KMo2AgC2(11-20) surface [No. 187] (film 9.3 angstroms in thickness) was studied in DFT (PBEsol), where its work function equals 2.74 eV.